First-principles data

Compound & Space group & Case & Theory & Remark & Surface energy [J/m²] \\
\hline
Sc6Ga2N (1 1 1) & #225 & d_slab = 10.0 Å & SOGGA & doubtful: it includes the strain energy of another functional's geometry & 1.51 \\
Pt2NiAg (11-20) & #166 & d_slab = 8.2 Å & EAM (force field) & - & 2.11 \\